First-principles data

Formula, Symmetry, Method, Result
tetragonal Ba₂InPO₆, "P4/mmm, tetragonal", GGA-PBE, ρ_calc 6.215 g/cc; mean nearest-neighbor separation 2.072 Å; unit-cell edge length a 4.127 Å; c-axis lattice parameter 8.100 Å; mean distance d_avg of the 2 nearest atoms from the P site 1.574 Å
tetragonal Mo₅MnRu₁₀B₄, "P4/m, tetragonal", GGA-PBE, largest local magnetic moment (spin contribution) 3.230 μ_B